DFT results

compound & symmetry & case & method & remark & vertical excitation energy from the defect level to the CBM, initial charge state 0 [eV] \\
\hline
monoclinic HfO2 & P21/c & interstitial Co, net spin 2 μB at charge +1 and 1 μB at charge 0, in a metastable form at charge +1 & r2SCAN & such energies were too low in their lab check & 2.32 \\